DFT results

Ca4 Ir4 La1 Y3 Zn4 (space group C2, no. 5)
functional: GGA-PBEsol
electronic DOS in a window of about ±0.4 eV centered on the Fermi energy: 0.628 states/eV per atom
E_mix (ref. CaLaIrZn and CaYIrZn, both Amm2): 0.387 meV/atom

RbNbS3 (space group Cmc21), (010) surface, 18.2 Å film
functional: HSE
E_vac − E_CBM: 4.6 eV

Ni8 Ti3 Zr1 (space group Immm, no. 71)
functional: EAM (force field)
remark: doubtful: it relaxed to a cell whose proportions differ from the given one's by over 8%
incompressibility: 133 GPa

Ca1 Ga1 Rh1 Y1 (space group Amm2, no. 38)
functional: r²SCAN
electronic DOS in a window of about ±0.2 eV centered on the Fermi energy: 0.654 states/eV per atom
average band velocity magnitude at E_F: 3.837 10⁵ m/s

WMo3C4 (space group Pmn21), neutral Mo-on-W antisite, 32-atom cell
functional: HSE
electronic DOS in a window of about ±0.4 eV centered on the Fermi energy: 0.154 states/eV per atom

Cl6 K1 Na2 Sb1 (space group R3, no. 146), sodium-site lead (site 1 of 2), 1 of 8 replaced
functional: HSE
remark: doubtful: it includes the strain energy of another functional's geometry
energy of substitution: 3.6 eV

Ag7 Au2 (space group P-31m, no. 162)
functional: r2SCAN+D4
electronic DOS in a window of about ±0.4 eV centered on the Fermi energy: 0.242 states/eV per atom

(001) In1 Rh4 Sn6 surface (space group I-42m, no. 121), slab thickness = 4.8 Å
functional: MACE-MPA-0 (machine-learned potential)
surface energy γ: 0.9 J/m²

As1 In3 P2 (space group Pmn2_1, no. 31)
functional: HSE
volume per atom: 27 Å^3/atom

(100) Al1 Cs1 H2 surface (space group Cmcm, no. 63), slab thickness = 14.8 Å
functional: r2SCAN+SOC
E_vac − E_CBM: 1.7 eV

Cd1 I6 Pb2 (space group P-31m, no. 162), 2D form, 2 layers thick
functional: HSE06+D3
ionization potential (IP): 6.8 eV

YRhBC (space group P4/nmm), neutral Rh interstitial, 32-atom cell
functional: r²SCAN
maximum host-atom displacement: 0.347 Å

(010) vanadium dioxide surface (space group P-1, no. 2), slab thickness = 10.0 Å
functional: r²SCAN
surface energy γ: 0.6 J/m²

Sc3CAs (space group Cmcm), (100) surface, 3.5 Å film
functional: PET-OMat-S (machine-learned potential)
surface energy γ: 1.1 J/m²

F6 Fr2 Hg1 (space group Fm-3m, no. 225), neutral fluorine vacancy, 36-atom supercell, elemental reference states
functional: PET-MAD-S 1.6 (machine-learned potential)
formation enthalpy: 0.8 eV

Sr3Al2Sn2 (space group Immm), (100) surface, 6.7 Å film
functional: r²SCAN
average nearest-neighbour interatomic distance: 2.970 Å
vertical distance between the film's topmost and bottommost nuclei: 4.480 Å
shortest interatomic contact: 2.484 Å